Computed values

formula; system; method; remark; oxygen-17 quadrupolar coupling C_Q [MHz]
amorphous InGaZnO4 with a low mass density of 4.75 g cm⁻³; "O atom (bonded to 1 In and 2 Ga; 2.64 Å from the defect) at interstitial H (charge -1; as H on metal; nearest metals Ga at 1.5 Å, In at 3.0 Å, Ga at 3.2 Å, Ga at 3.4 Å and Ga at 3.5 Å)"; HSE06 on r2SCAN geometries; "such values missed their lab check; a learned potential made the glass; usually not the lowest form at this charge"; 5.60